Ta2Ir5Si (P-4m2) by r²SCAN → net spin moment 0.00 μB per atom
Zr2W3B3 (C2/m) by r²SCAN → net spin moment 0.00 μB per atom
Ag5SbPON (P21, #4) by r2SCAN+rVV10 → net spin moment 0.00 μB per atom
CdGeN2 (Pna21) by HSE06 → net spin moment 0.00 μB per atom
CaSn(CO3)2 (P63/mmc, #194) by r²SCAN → net spin moment 0.00 μB per atom
ZnS (P6422, #181) by r²SCAN → net spin moment 0.00 μB per atom
LaLuMgAl (F-43m, #216) by r²SCAN → net spin moment 0.00 μB per atom
FeCoPt2 (P4/mmm, #123) by r²SCAN → net spin moment 1.50 μB per atom
FeSnSe3 (C222, #21) by HSE06+D3 → net spin moment 0.00 μB per atom
Ru2WO6 (P321, #150) by r2SCAN+U → net spin moment 0.22 μB per atom
ZrWO2N2 (P21, #4) by r²SCAN → net spin moment 0.00 μB per atom
Ti2WO7 (Cmmm, #65) by r2SCAN+rVV10 → net spin moment 0.00 μB per atom
SrAgNbO4 (P-6c2, #188) by r²SCAN → net spin moment 0.00 μB per atom
Pt2Au2ZrO5 (C2/m, #12) by r²SCAN → net spin moment 0.00 μB per atom
Cu3In2Ga3P2S6 (I-42m, #121) by r2SCAN+rVV10 → net spin moment 0.00 μB per atom
W2MoN5 (C2/m, #12) by r²SCAN → net spin moment 0.00 μB per atom
W9Si (P42/mmc) by r²SCAN → net spin moment 0.00 μB per atom
YAu4P2F (P21/m, #11) by r2SCAN+rVV10 → net spin moment 0.00 μB per atom
In2SbTe2 (C2/m, #12) by r2SCAN+rVV10 → net spin moment 0.00 μB per atom
Y2ZnRuO6 (P212121, #19) by r²SCAN (remark: the magnetic order is undecided) → net spin moment 0.20 μB per atom
Bi2ZnO4 (Cc, #9) by r2SCAN+rVV10 → net spin moment 0.00 μB per atom
VSCl (P21/m, #11) by r2SCAN+rVV10 (remark: the magnetic order is undecided) → net spin moment 0.67 μB per atom
ZnScO (P3) by r²SCAN (remark: the magnetic order is undecided) → net spin moment 0.02 μB per atom
Zn4CO (Pm, #6) by r²SCAN → net spin moment 0.00 μB per atom